compound  system  method  remark  initial-state O 1s binding energy relative to the average for oxygen in the defect-free film [eV]  initial-state O 1s core-level binding energy shift relative to the same atom in the defect-free structure [eV]
low-density a-InGaZnO$_4$ model with ρ = 5.53 g·cm⁻³  O atom (bonded to 1 In and 2 Ga; 3.36 Å from the defect) at interstitial H (charge -1; as H on metal; nearest metals Ga at 1.7 Å, Ga at 2.0 Å, Zn at 2.9 Å, Ga at 2.9 Å and Ga at 3.4 Å)  r2SCAN  not checked against measurements; a learned potential made the glass; usually not the lowest form at this charge; includes a lasting rearrangement of the glass; without the cell's charged background, about 0.2 eV higher per unit of positive charge; with the core hole its sign may differ  -0.19  0.26